SrPbTi2O6 (P4/mmm); optB88-vdW; theoretical E_gap 1.86 eV [experimental value: Pb0.5Sr0.5TiO3 (alloy): optical gap 3.55 eV (film)]
KCaCO3F (P-6m2); GW (G0W0@PBE); theoretical E_gap 6.97 eV
double perovskite K2AgSbCl6; HSE06@PBE; theoretical E_gap 2.12 eV
MnSe (R-3m), +1% biaxial strain in the (0001) plane; HSE; theoretical E_gap 2.57 eV [experimental value: unstrained MnSe (NaCl type, Fm-3m): band gap 2.5 eV]